Simulation summary

According to vdW-DF-cx, orthorhombic Ag3Sb (Pmmn) has an electronic density of states near the Fermi level (within about 0.2 eV) of 0.227 states/eV per atom.

According to TM, orthorhombic HfNbW2C4 (Cmmm) has an electronic density of states near the Fermi level (within about 0.2 eV) of 0.340 states/eV per atom.

At the LDA level, trigonal CoAuCu (P3m1) (+1% biaxial strain in the (11-20) plane) shows an electronic density of states near the Fermi level (within about 0.2 eV) of 1.059 states/eV per atom, a mean magnitude of the group velocity on the Fermi surface of 3.119 10⁵ m/s, a spin polarisation near the Fermi level of -69.25 % and a maximum local spin moment of 1.645 μ_B.

At the HSE level, orthorhombic LaAuSi (Pmmm) shows an electronic density of states near the Fermi level (within about 0.2 eV) of 0.336 states/eV per atom.

According to r²SCAN+SOC, orthorhombic Ba2Au2In (Immm) has an electronic density of states near the Fermi level (within about 0.2 eV) of 0.660 states/eV per atom.

According to TM, orthorhombic La2PtPb3 (Imm2) has an electronic density of states near the Fermi level (within about 0.2 eV) of 0.621 states/eV per atom.

According to vdW-DF-C09, tetragonal ScPt2Si2 (I4/mmm) (on the lattice of ScNi2Si2) has an electronic density of states near the Fermi level (within about 0.2 eV) of 0.384 states/eV per atom.

According to r²SCAN+SOC, rhombohedral Mg3Cu3In (R-3m) (remark: doubtful) has an electronic density of states near the Fermi level (within about 0.2 eV) of 0.308 states/eV per atom.